Simulation summary

The reaction OH* + tBuOH → OtBu* + H2O (surface group's replacement) on hydroxylated hexagonal La2O3(0001), with 10.0 OH per nm² (1.20 nm² cell) was studied in r2SCAN+rVV10 (remark: the product isn't quite the equation's), where its length of the newly formed La-O bond in the product equals 2.54 Å.